compound & space group & theory & remark & ΔH$_{mix}$ relative to ZnSiN$_{2}$ (Pna21) and MgSiN$_{2}$ (Pna21) [meV/atom] \\
\hline
Mg3ZnSi4N8 & P1 & PBE+D2 & doubtful: it includes the strain energy of another functional's geometry & -4.035 \\
MgZnSi2N4 & Pc & r²SCAN & doubtful: it includes the strain energy of another functional's geometry & -3.540 \\